DFT results

| formula | space group | case | theory | remark | highest phonon wavenumber at q = 0 (without LO–TO splitting) [1/cm] |
|---|---|---|---|---|---|
| SrCaFe2O4 | I4/mmm, No. 139 | - | PET-OMat-S (machine-learned potential) | without LO-TO splitting | 545 |
| WMoS3Se | - | sheet, -1% uniaxial strain in its plane, at right angles to a shortest lattice vector | DFT (PBEsol) | without LO-TO splitting | 446 |